According to SCAN, CdHg2O4Zn (Cmmm) has an electronic density of states near the Fermi level (within about 0.2 eV) of 0.148 states/eV per atom.

According to HSE06 hybrid DFT, Hf3Pt2NiAl3 (P-62m) has an electronic density of states near the Fermi level (within about 0.2 eV) of 0.190 states/eV per atom.

According to r2SCAN meta-GGA, GaTa2 (I4/mmm) has an electronic density of states near the Fermi level (within about 0.2 eV) of 0.766 states/eV per atom, an average band velocity magnitude at E_F of 3.250 10⁵ m/s, a polycrystalline shear modulus in the Voigt-Reuss-Hill approximation of 78.93 GPa, a modulus of elasticity (Hill average) of 207.5 GPa, a stiffness matrix element C11 of 247.0 GPa and a stiffness matrix element C12 of 184.9 GPa.

At the DFT-LDA level, HgMoIr2 (P4/mmm) shows an electronic density of states near the Fermi level (within about 0.2 eV) of 0.561 states/eV per atom and an average band velocity magnitude at E_F of 6.071 10⁵ m/s.